Task: estimate the HSE result for SrBe₄O₅ (P321).
Answer: calculated smallest direct gap 5.80 eV

Q: What does HSE give for CdZrSn5O13 (C2/m)?
A: The calculated smallest direct gap is 2.94 eV, the calculated E_gap with SO coupling is 2.94 eV, the theoretical density is 6.68 g/cm3 and the energy relative to the most stable decomposition products is 31 meV atom⁻¹.

Task: estimate the HSE result for Tl₂Ti₂O₇ (Fd3̄m).
Answer: calculated smallest direct gap 0.95 eV and calculated E_gap with SO coupling 0.64 eV

Q: What does r2SCAN+rVV10 give for RaMgF₄ (Cmcm)?
A: The calculated smallest direct gap is 7.65 eV.